Calculated properties

crystal & system & functional & Li-O distance (centre to ligand) [Å] & Li-N distance (centre to ligand) [Å] & intrinsic atomic orbital charge on the central Li [e] & Bader charge on the central Li [e] \\
\hline
gaseous Li(dmap) & dmap: 1-dimethylamino-2-propoxo & PBE0-D3(BJ) & 1.695 & 2.028 & 0.87 & 0.90 \\